Simulation summary

formula, symmetry, case, method, density of states within about 0.4 eV of the Fermi level [states/eV per atom]
As4 Mg1 Ru6, P6̄m2, "Ru-site Pt (4-fold site), 1 in 18", DFT (r2SCAN), 0.537